{"compound": "hexagonal GdScZn4", "space_group": "#191", "method": "r2SCAN", "V_zz(Gd) [×10²¹ V/m²]": -11.8, "gadolinium electric field gradient (EFG) asymmetry parameter": 0.00, "absolute value of the nuclear quadrupole coupling constant of gadolinium [MHz]": 362, "highest Gd NQR frequency [MHz]": 181, "V_zz(Sc) [×10²¹ V/m²]": -1.25, "scandium electric field gradient (EFG) asymmetry parameter": 0.00}